Calculated properties

When the band of the antisymmetric Hf-O stretch of O bonded to two Hf (mixed with the bend of OH bonded to two Hf; one mode per cell) at the reacting site after the step O-H* + HfCp2Cl2 → O-Hf(C5H5)2Cl* + HCl on hydroxylated (-111)-oriented monoclinic HfO2 surface with 2.3 × 10¹⁴ terminal and 2.3 × 10¹⁴ bridging OH per cm² (1.3 nm² cell) is calculated with r²SCAN+rVV10 (remark: such values missed their lab check in r2SCAN+rVV10; the product may have lower forms), the harmonic wavenumber is 744 cm-1.
When a Zr atom (bonded to 6 O at 2.04 to 2.30 Å and 1 Si at 2.76 Å; 2.1 Å from the defect's centre; 1.3 Å into the orthorhombic Hf0.5Zr0.5O2 from the interface) at an O vacancy (charge -2; 0.4 Å into the orthorhombic Hf0.5Zr0.5O2 from the interface) in a stack of Hf0.5Zr0.5O2 (orthorhombic, (100) orientation) on SiO2 (amorphous) is calculated with PBEsol ΔSCF on HSE06 geometries (remark: atoms' shifts narrowly missed their lab check; one small model of the interface; the alloy is an ordered stand-in), the core-level Zr 3d binding-energy shift (relative to the mean line inside the orthorhombic Hf0.5Zr0.5O2 without the defect) is -1.43 eV, the initial-state part of the Zr 3d shift (relative to the mean line inside the orthorhombic Hf0.5Zr0.5O2 without the defect) is -0.96 eV and the final-state (screening) part of the Zr 3d shift (relative to the mean line inside the orthorhombic Hf0.5Zr0.5O2 without the defect) is -0.47 eV.
When the etch step (*O)3SiF + HF(g) + NH3(g) → (*O)2SiF2 + *OH + NH3(g) (HF breaking the Si-O back bond, with NH3 as the proton's relay) on α-cristobalite SiO2(101) with 4.9 single Si-OH groups per nm² (1.63 nm² cell) is calculated with RPBE//r²SCAN+rVV10 (remark: r2SCAN+rVV10 missed its lab check on barriers; a better way to the gas may need less), the overall barrier (largest rise from any state to a later one, desorption included) is 1.43 eV.
We ran HSE06-D3(BJ)//r²SCAN+rVV10 with a CCSD(T) cluster correction on the etch step (*Si)2SiF2 + Br(g) → (*Si)SiBrF2 + *Si• (Br• breaking the Si-Si back bond; once the site has reacted with 1 F2) on Si(111), with one F on each top Si atom (1.15 nm² cell) (remark: not checked against measurements; an adsorbed atom starts beneath the surface; without the halogen atom's spin-orbit coupling) and found that its adsorption energy before reaction (negative if bound) is -0.10 eV.
When yttrium diffusing by the vacancy mechanism in NiAl (nickel monoaluminide) (Pm-3m, No. 221) (on Al's site, paired with a vacancy of Al) is calculated with PBEsol on r²SCAN geometries (remark: not checked against measurements; in the lowest pair an atom of Ni has filled the Al vacancy and left its own site empty), the solute-vacancy binding energy (positive if they attract) is 0.83 eV.
When a periodic (111) heterostructure of alternating B1-phase SrO and BaO layers (2 and 2 cation planes in turn, stress-free, space group R-3m, pseudocubic axes a ≤ b ≤ c, single domain at 0 K and fixed strain) is calculated with DFT-LDA (remark: not checked against measurements), the lowest principal static permittivity is 33.1, the middle principal static permittivity is 38.5 and the highest principal static permittivity is 38.5.
We ran HISS on an aluminum vacancy in theta-aluminium oxide (C2/m, No. 12) (on the Al site with 4 O neighbours at a mean 1.77 Å, net spin 2 μB at charge -1 and 1 μB at charge -2, in a metastable form at charge -1) (remark: such barriers missed their lab check, and real ones can be far lower) and found that its Marcus capture barrier (electron capture at charge -1) is 2.45 eV and its Marcus capture barrier (hole capture at charge -2) is 0.04 eV.
We ran hybrid DFT (HSE06) on substitutional bismuth on the tantalum site in B-tantalum(V) oxide (remark: a further charge may be stable) and found that its highest stable charge is 1 e.